Computed values

With WC, we obtain for phosphorus at the oxygen position (P_O) (next to 1 Hf and 2 Nb) in HfNb2VO8 (Cmmm, no. 65) (1-in-16 replacement) a density of states N(E) averaged over approximately E_F ± 0.4 eV of 0.357 states/eV per atom, a spin polarisation in the vicinity of the Fermi level of 80.41 %, a total spin moment per cell of 4.996 Bohr magnetons and a largest single-site spin moment (m_max) of 2.024 Bohr magnetons. With DD-RSH-CAM, we obtain for a neutral chlorine self-interstitial (Cl_i) in Na2H4AlO4Cl (P4/nmm, no. 129) (cell size N_atoms = 48) a theoretical energy separation between the highest filled and lowest empty states of 5.321 eV, a total spin moment per cell of 1 Bohr magnetons and a largest single-site spin moment (m_max) of 0.372 Bohr magnetons. With PBEsol, we obtain for Ta4CoSi (I422, no. 97) a mean atomic volume of 15.5 Å^3/atom. Calculations on a 2D slab of Pt3TeSe5 with HSE06 yield a theoretical largest eigenvalue gap in the neighborhood of the Fermi level of 1.772 eV and a theoretical energy separation between the highest filled and lowest empty states of 1.772 eV. With HSE06, we obtain for Sc substituting for Zr (site 2 of 2) in ZrMoN2 (R-3) (1 in 12) a density of states N(E) averaged over approximately E_F ± 0.4 eV of 0.224 states/eV per atom. Calculations on a neutral copper vacancy (V_Cu) in CsSc3Cu2Te6 (C2/m, no. 12) (36-atom cell, chemical potentials of the pure elements) with PBEsol yield an energy of formation of 0.32 eV. With rev-vdW-DF2, we obtain for Ni3GeSi2(100) (P2_1/m, no. 11) (thickness t = 11.4 Å) (remark: doubtful: it includes the strain energy of another functional's geometry) a surface energy of 1.64 J m-2. Calculations on Pd2B(110) (Pnnm, no. 58) (thickness t = 3.5 Å) with vdW-DF yield a work function φ of 4.42 eV. Calculations on C2SiGe5 (Pm) with PBEsol yield a mean atomic volume of 16.5 Å^3/atom. Calculations on CrNbCN(11-20) (R3m, no. 160) (thickness t = 9.2 Å) with HSE12s (remark: doubtful) yield a work function φ of 3.57 eV. Calculations on CsLiHgF6(11-20) (P312, no. 149) (thickness t = 10.9 Å) with PBEsol (remark: doubtful: the cells may differ in a second way, such as a distortion that only some of them made, so their differences needn't come from the stated change) yield an ionization energy of 7.71 eV. Calculations on V2Al3 (P4_132, no. 213) with r2SCAN+D3(BJ)-ATM yield a mean atomic volume of 14.7 Å^3/atom. Calculations on ZrTiN (C2/m, no. 12) with PBEsol yield a bulk elastic modulus of 169 GPa. Calculations on the (010) surface of HfTiSi2O8 (Immm) (9.4 Å film) with r2SCAN+rVV10 yield an electron affinity of 6.46 eV. Calculations on a neutral sulfur vacancy (V_S) (next to 3 Zr) in Zr3NbS8 (R-3m, no. 166) (24-atom cell, chemical potentials of the pure elements) with PET-OMat-S (machine-learned potential) (remark: doubtful: it includes the strain energy of another functional's geometry) yield an energy of formation of 3.19 eV. With r2SCAN+rVV10, we obtain for ordered AlSiTe0.25Se0.75 (Pm, no. 6) a theoretical band gap of 1.32 eV.